DFT results

formula	system	functional	remark	result
nitrogen incorporated in place of oxygen in an amorphous Ga-Zn-O network (Ga-to-Zn ratio of 1 to 1)	3-fold O site, pre-defect distances 1.86/1.87 Å to Ga and 1.93 Å to Zn	HISS	a learned potential made the glass; not checked against measurements, and a related check on crystals missed; one site in one model	reaction energy E$_r$ for occupying the vacant O site from ½N$_2$ (charge state going from 0 to -1, electron chemical potential at the CBM, negative if downhill) -0.38 eV; reaction energy E$_r$ for occupying the vacant O site from ½N$_2$ (charge state going from +2 to -1, electron chemical potential at the CBM, negative if downhill) -2.28 eV
fluorine incorporated in place of oxygen in an amorphous Ga-Zn-O network (Ga-to-Zn ratio of 5 to 1)	3-site average, replaced O surrounded by 2 Ga and 1 Zn	hybrid DFT (HSE06)	a learned potential made the glass; not checked against measurements; the sites that gave a value needn't be typical	reaction energy E$_r$ for occupying the vacant O site from ½F$_2$ (charge state going from 0 to +1, electron chemical potential at the CBM, negative if downhill) -3.38 eV; reaction energy E$_r$ for occupying the vacant O site from ½F$_2$ (charge state going from +2 to +1, electron chemical potential at the CBM, negative if downhill) -4.93 eV
chlorine incorporated in place of oxygen in an amorphous In-Zn-O network (In-to-Zn ratio of 1 to 5)	O site, originally CN = 4 with r(O–Zn) = 1.96, 1.99, 2.01, 2.09 Å	hybrid DFT (HSE06)	a learned potential made the glass; not checked against measurements; one site in one model	reaction energy E$_r$ for occupying the vacant O site from ½Cl$_2$ (charge state going from 0 to +1, electron chemical potential at the CBM, negative if downhill) -2.30 eV; reaction energy E$_r$ for occupying the vacant O site from ½Cl$_2$ (charge state going from +2 to +1, electron chemical potential at the CBM, negative if downhill) -1.71 eV